crystal	symmetry	case	method	remark	result
Ni2Pt3CoFe2	Pmmm, No. 47	neutral point defect V_Pt (next to 4 Fe, 4 Ni and 4 Pt), 32 atoms/cell	r2SCAN meta-GGA	-	mean outward shift of the defect site's first shell of neighbours -0.034 Å; largest shift of a host atom 0.072 Å
Sr2SeBr2	R-3m, No. 166	two-dimensional crystal, thickness of 3 layers	rVV10	-	cleavage energy 0.22 J/m²
Pd6Y2PS7	Cm, No. 8	small pair separation	HSE06 hybrid DFT	doubtful: it includes the strain energy of another functional's geometry	interaction energy of the pair (negative for attraction) -0.009 eV
AlCu2Co	-	slab cut parallel to the (11-20) plane, ca. 8 Å thick, outermost aluminum exchanged for tin	r2SCAN meta-GGA	-	density of states within about 0.2 eV of the Fermi level 0.458 states/eV per atom; spin polarisation near the Fermi level -30.50 %; largest spin moment on one atom 1.807 μB
CuSiO3	Pmma, No. 51	-	MS1	not the ground state	largest spin moment on one atom 0.725 μB
CrCoP2	P21/m, No. 11	-	DFT-LDA	doubtful: it includes the strain energy of another functional's geometry	energy of formation -0.70 eV per atom
Mg2IrInO6	R3	neutral Ir interstitial, 40-atom cell	DFT (PBEsol)	not the ground state	net spin moment of the cell 3 μB; largest spin moment on one atom 0.517 μB
CuYSi	P63/mmc, No. 194	(11-20) surface, 8.2 Å thick layer	HSE06 hybrid DFT	doubtful: it includes the strain energy of another functional's geometry	surface energy 1.61 J/m²
Ga2Zn4Y	Cmmm, No. 65	(110) surface, 3.9 Å thick layer	r2SCAN meta-GGA	-	surface energy 1.21 J/m²
BiRuAs	P21/c, No. 14	(010) surface, 12.9 Å thick layer	HSE06 hybrid DFT	-	work function 4.57 eV
B2S2O9	-	neutral O vacancy (site 5 of 5) in a sheet, 52-atom cell, from the pure elements	r2SCAN meta-GGA	doubtful: it includes the strain energy of another functional's geometry	defect formation energy 1.91 eV
CoTi2	Fd-3m, No. 227	-	MS1	-	density of states within about 0.4 eV of the Fermi level 1.089 states/eV per atom